Calculated properties

When Ca on Hf's site next to S on O's site in monoclinic HfO2 in P21/c (charge +1, spin 1/2, on the O site with 3 Hf at a mean 2.08 Å, about C1 symmetry, nucleus: O with 3 Hf at 2.04 to 2.13 Å, 2.62 Å from the atom with the most spin) is calculated with r2SCAN on HSE06 geometries (remark: this charge is never the stable one; in a test radical the isotropic part was over 25% off the all-electron value), the isotropic ¹⁷O HFCC is -13.3 MHz and the anisotropic part b of the ¹⁷O hyperfine interaction (A∥ = a$_{iso}$ + 2b) is -6.19 MHz.

When Al on Zr's site next to Sc on Zr's site in monoclinic ZrO2 in P21/c (charge -1, spin 1/2, about C1 symmetry, nucleus: O with 1 Al at 2.05 Å, 1 Zr at 2.31 Å and 1 Sc at 2.37 Å, with the most spin) is calculated with DD-PBE0 on HSE06 geometries (remark: this charge is never the stable one), the isotropic ¹⁷O HFCC is -45.4 MHz, the anisotropic part b of the ¹⁷O hyperfine interaction (A∥ = a$_{iso}$ + 2b) is -129 MHz, the ¹⁷O nuclear quadrupole coupling e²Qq/h is -14.8 MHz and the net unpaired spin inside the atomic Voronoi polyhedron is 0.888 electrons.

We ran PBEsol on HSE06 geometries on F on O's site next to Mg on Al's site in theta-Al2O3 in C2/m (charge -1, spin 1/2, on the O site with 3 Al at a mean 1.83 Å and the Al site with 6 O at a mean 1.93 Å, about C1 symmetry, nucleus: O with 3 Al at 1.77 to 1.80 Å, 1.77 Å from the atom with the most spin) (remark: this charge is never the stable one) and found that its isotropic ¹⁷O HFCC is -142 MHz, its anisotropic part b of the ¹⁷O hyperfine interaction (A∥ = a$_{iso}$ + 2b) is -9.62 MHz, its ¹⁷O nuclear quadrupole coupling e²Qq/h is 2.95 MHz and its net unpaired spin inside the atomic Voronoi polyhedron is 0.076 electrons.